Simulation summary

- Ag1 F4 K1 in #140, oxygen substitutional on fluorine, x_O = 12.5%: PBEsol calculated widest gap in the density of states around EF 3.412 eV, calculated highest occupied to lowest unoccupied eigenvalue gap 0.431 eV